Formula	Case	Method	O-H bond distance (most positive H) [Å]	ZPVE [kJ mol⁻¹]
aqueous C6H9NO6	singlet, protonated at amine N and carboxyl O ×2; ligand, in any protonation state: nitrilotriacetate	B3LYP-D4/C-PCM with no outer waters	0.978	438.0